First-principles data

Task: estimate the r2SCAN result for orthorhombic Cu10ScSr [Pmmm, orthorhombic].
Answer: spectral reflectance R(λ) at 450 nm 52 %, spectral reflectance R(λ) at 550 nm 56 %, spectral reflectance R(λ) at 633 nm 62 % and spectral reflectance R(λ) at 650 nm 64 %

Q: What does r2SCAN give for Ba2Ni2Sn2N [C2/m]?
A: The minimum Ni–N interatomic distance is 1.73 Å, the minimum Ni–Sn interatomic distance is 2.58 Å and the minimum Ba–N interatomic distance is 2.90 Å.

Q: What does r²SCAN+rVV10 give for monoclinic BiErTl2S4 [P2/m, monoclinic] (remark: 4f levels left out)?
A: The distance to the convex hull is 1 meV/atom, the crystal density is 7.29 g/cm³ and the ΔHf (incl. SOC) is -1.051 eV/atom.

Task: estimate the r2SCAN result for orthorhombic PdTi6C4 [Cmcm, orthorhombic].
Answer: 44 component of the elastic stiffness tensor in Voigt notation 100 GPa, 55 component of the elastic stiffness tensor in Voigt notation 120 GPa and 66 component of the elastic stiffness tensor in Voigt notation 148 GPa